Crystal, Case, Functional, Remark, Barrier to diffuse 10 Å from its lowest-energy site [eV]
an extra Ir atom in silicon-rich hydrogenated amorphous silicon nitride (SiN:H) with 13% H, "charge 0, mean over cells", r²SCAN+rVV10 on r²SCAN geometries, not checked against measurements; the glass is a bond-switching model; a lower path may be missing, 4.22
Ru interstitial in a-Sc2O3, "charge state 0, averaged over cells", PBEsol on r²SCAN geometries, not checked against measurements; a learned potential made the glass, 2.26
an extra Rh atom in organosilicate glass (SiCOH) with one methyl group to three Si, "charge +1, mean over cells", PBEsol on r²SCAN geometries, not checked against measurements; the glass is a bond-switching model, 0.85
interstitial La atom in normal-density a-SiO2 generated by bond switching, "charge state +1, averaged over cells", HSE06 on r²SCAN geometries, not checked against measurements; the glass is a bond-switching model; a lower path may be missing, 2.58
an extra Co atom in amorphous LaAlO3, "charge +2, mean over cells", DFT-r2SCAN, not checked against measurements; a learned potential made the glass; a lower path may be missing, 2.42
an extra W atom in organosilicate glass (SiCOH) with one methyl group to each Si, "charge 0, mean over cells", PBEsol on r²SCAN geometries, not checked against measurements; the glass is a bond-switching model; a saddle is unconfirmed; a lower path may be missing; an electronic state is unsure, 4.13
an extra W atom in amorphous SiO2, "charge 0, mean over cells", DFT-r2SCAN, not checked against measurements; a learned potential made the glass; an electronic state is unsure; a lower path may be missing, 2.99
one excess Y atom in organosilicate low-k dielectric (SiCOH) with 1/4 of bridges as CH2, "charge state +1, averaged over cells", DD-PBE0 on r²SCAN geometries, not checked against measurements; the glass is a bond-switching model; a lower path may be missing, 3.58
W interstitial in a-In2O3, "charge state +6, averaged over cells", DFT-r2SCAN, not checked against measurements; a learned potential made the glass; a saddle is unconfirmed; a lower path may be missing, 6.84
Ge interstitial in a-AlN, "charge state 0, averaged over cells", HSE06 on r²SCAN geometries, not checked against measurements; a learned potential made the glass; a lower path may be missing, 4.38
Ru interstitial in a-Y2Si2O7, "charge state +2, averaged over cells", DD-PBE0 on r²SCAN geometries, not checked against measurements; a learned potential made the glass; a lower path may be missing, 2.89
an extra Ir atom in porous organosilicate glass (SiCOH) with two methyl groups to three Si, "charge +1, mean over cells", r²SCAN+rVV10 on r²SCAN geometries, not checked against measurements; the glass is a bond-switching model; a lower path may be missing; a saddle is unconfirmed, 3.70
Sn interstitial in a-Zr2Al2O7, "charge state +2, averaged over cells", r²SCAN+rVV10 on r²SCAN geometries, not checked against measurements; a learned potential made the glass; a lower path may be missing, 4.29
an extra La atom in amorphous Ta3N5, "charge +3, mean over cells", DFT-r2SCAN, not checked against measurements; a learned potential made the glass; a lower path may be missing, 6.52
Ir interstitial in a-Y2Si2O7, "charge state +1, averaged over cells", DFT-r2SCAN, not checked against measurements; a learned potential made the glass; a lower path may be missing, 3.12
an extra Ni atom in amorphous ZrSiO4, "charge +2, mean over cells", HSE06 on r²SCAN geometries, not checked against measurements; a learned potential made the glass, 1.98
W interstitial in a-HfAl2O5, "charge state +4, averaged over cells", r²SCAN+rVV10 on r²SCAN geometries, not checked against measurements; a learned potential made the glass; a saddle is unconfirmed; a lower path may be missing, 6.69
an extra Ag atom in hydrogenated amorphous silicon carbonitride (SiCN:H) with 21% H, "charge 0, mean over cells", DFT-r2SCAN, not checked against measurements; the glass is a bond-switching model; charge or spin leaves the guest in some cells; the guest binds to a flaw of the glass in some cells; a lower path may be missing, 2.16
an extra Sc atom in amorphous Si2N2O, "charge +1, mean over cells", DFT-r2SCAN, "not checked against measurements; a learned potential made the glass; a lower path may be missing; the guest binds to a flaw of the glass in some cells; the glass settles at the lowest site, which raises the barrier", 3.96
Ti interstitial in a-LaAlO3, "charge state +1, averaged over cells", DD-PBE0 on r²SCAN geometries, not checked against measurements; a learned potential made the glass; charge or spin leaves the guest in some cells; an electronic state is unsure, 2.98
extra tungsten atom in amorphous hydrogenated silicon carbide (a-SiC:H) with H content of 42%, "charge state 0, averaged over cells", r²SCAN+rVV10 on r²SCAN geometries, not checked against measurements; the glass is a bond-switching model; a lower path may be missing; an electronic state is unsure; a saddle is unconfirmed, 7.45
Ir interstitial in a-La2Hf2O7, "charge state 0, averaged over cells", PBEsol on r²SCAN geometries, not checked against measurements; a learned potential made the glass, 1.73